{"compound": "full-Heusler MnCo2Al", "system": "copper on the cobalt site (CuCo), with 12.5% copper", "method": "mBEEF", "electronic DOS in a window of about ±0.4 eV centered on the Fermi energy [states/eV per atom]": 0.467, "spin polarization near the Fermi level [%]": 43.28, "total spin magnetic moment of the cell [μB]": 18.06, "largest atomic spin magnetic moment [μB]": 3.086}